DFT results

## SiO2/Si(001) interface with a nearby oxygen vacancy, 0.0 Å into the Si from interface 1, total charge 0, reaction: Si-Si + H2 → Si-H + H-Si
r2SCAN + transition-state theory with a kT/h prefactor results
remark: one path at one site in one model; the reactants have a lower arrangement; not checked against measurements
log10 of the zero-point-corrected forward rate per second (at 125 °C): -3.9
log10 of the zero-point-corrected forward rate per second (at 400 °C): 3.2

## wurtzite Zn0.67Mg0.33O with Ce on 4.17% of the cation sites and compensating vacancies on 4.17% of the cation sites, stress-free, one quasi-random Zn28Mg16Ce2O48 cell, single domain
r2SCAN+rVV10 results
remark: this method missed its lab check
piezoelectric constant d33: 24.5 pm/V
piezoelectric constant d31: -9.8 pm/V
piezoelectric constant d15: -9.4 pm/V
piezoelectric constant d33,f of a clamped film (along c): 10.65 pm/V

## Al3Ru2 (I4/mmm), N(i) diffusion, highest saddle point along the three-dimensional migration path, N adjacent to 2 Ru and 2 Al
r2SCAN results
Bader charge of N: -1.74 e
Bader volume of N: 10.8 Å³

## (2×2)-O/Ru(0001) (0.25 ML, hcp hollow), O atom (bonded to H and C; donating an H bond to O) of intact adsorbed hexafluoroacetylacetone (enol), coverage = 0.99/nm2
r2SCAN ΔSCF on r2SCAN+rVV10 geometries results
remark: its lab check passed, but had no case like this
core-level O 1s binding energy (from the Fermi level, calibrated to one measured line): 532.93 eV